Computed values

* Li2 O4 Pb1 Si1 (I4̄2m, #121): HSE06 hybrid DFT computed Eg (direct) 4.56 eV
* BiScSe3 (Pnma): rev-vdW-DF2 volume 26.6 Å3/atom
* Mn2HfO6 (Pbcn): r2SCAN+U maximum local magnetic moment 2.52 μ_B, magnetisation μ0M 0.00 T, energy by which FM order is favored over the best competing order -14.9 meV per magnetic atom
* Na3 O4 Zn2 (Pnnm, #58): r2SCAN meta-GGA volume 12.3 Å3/atom
* Hf2 Tc1 Zn1 (Fm3̄m, #225): r2SCAN meta-GGA density ρ 12.32 g/cc, E_hull (compound itself excluded from the hull) 78 meV/atom, E_coh 5.53 eV atom⁻¹, density of states at the Fermi energy 0.46 per eV per atom
* Sn1 Te5 (P2/m, #10): HSE06 hybrid DFT computed bandgap 0.00 eV
* Ag3PO4 (P-43n): r2SCAN meta-GGA (remark: without LO-TO splitting) highest optical phonon frequency at Γ 980 1/cm
* zirconium triselenide (ZrSe₃) (P2₁/m, #11): r2SCAN+rVV10 shear elastic modulus 23 GPa, elastic modulus 56 GPa